Computed values

HSE06 with spin–orbit coupling predicts that electron carriers in CaCl$_2$·2H$_2$O [Pbcn] has a thermopower S with 1e+18 carriers/cm³ at 600 K of -481 μV/K, a thermopower S with 1e+19 carriers/cm³ at 600 K of -286 μV/K and a thermopower S with 1e+20 carriers/cm³ at 600 K of -116 μV/K.

HSE06 with spin–orbit coupling predicts that hole carriers in AgZn$_3$GaS$_5$ [P1] has a thermopower S with 1e+18 carriers/cm³ at 600 K of 678 μV/K, a thermopower S with 1e+19 carriers/cm³ at 600 K of 481 μV/K, a thermopower S with 1e+20 carriers/cm³ at 600 K of 288 μV/K and a thermopower S with 1e+21 carriers/cm³ at 600 K of 119 μV/K.

HSE06 with spin–orbit coupling predicts that hole carriers in Ca$_2$Mg$_2$As$_2$O [I4/mmm] has a thermopower S with 1e+18 carriers/cm³ at 600 K of 635 μV/K, a thermopower S with 1e+19 carriers/cm³ at 600 K of 438 μV/K, a thermopower S with 1e+20 carriers/cm³ at 600 K of 251 μV/K and a thermopower S with 1e+21 carriers/cm³ at 600 K of 124 μV/K.

HSE06 with spin–orbit coupling gives electrons in Cs2Ni3Se4 [Fmmm] a thermopower S with 1e+18 carriers/cm³ at 600 K of -715 μV/K, a thermopower S with 1e+19 carriers/cm³ at 600 K of -517 μV/K, a thermopower S with 1e+20 carriers/cm³ at 600 K of -321 μV/K and a thermopower S with 1e+21 carriers/cm³ at 600 K of -136 μV/K.